DFT results

r2SCAN, of the electrons alone, at long wavelengths predicts that ScAc2YO6 (R3) has a refractive index of 2.080 and a birefringence of 0.054. r2SCAN, of the electrons alone, at long wavelengths predicts that BaHfB2O6 (R-3) has a refractive index of 1.787 and a birefringence of 0.132. r2SCAN, of the electrons alone, at long wavelengths predicts that Al3Li4Si3O12Cl (P-43n) has a refractive index of 1.536 and a birefringence of 0.000. r2SCAN, of the electrons alone, at long wavelengths gives zinc hexafluorostannate (ZnSnF6) (R-3) a refractive index of 1.501 and a birefringence of 0.012.